Computed values

crystal	case	functional	result
second intermediate in the aqueous cleavage of the Si-P bond of SiF3-PH2 (a cluster model of phosphorus-doped silicon) by HF2⁻	3 further explicit waters, etchant at 1 mol/L, associative path; at this point: adduct	B3LYP-D4/C-PCM	silicon–phosphorus separation along the bond to the leaving group 2.378 Å
third transition state in the aqueous cleavage of the Si-P bond of SiH2(OH)-PH2 (a cluster model of phosphorus-doped silicon) by F⁻ with NH4⁺	3 further explicit waters, etchant at 1 mol/L, its parts already together, associative path; at this point: H transfer	B3LYP-D4/C-PCM	silicon–phosphorus separation along the bond to the leaving group 4.101 Å; abs(ν_imag) 548 cm⁻¹